{"formula": "LiC", "sg": "#71", "case": "-1.2% equibiaxial strain in (001)", "xc": "GGA-PBEsol", "energy relative to the unstrained cell [meV/atom]": 1.541, "mean in-plane stress, positive in tension [GPa]": -1.593}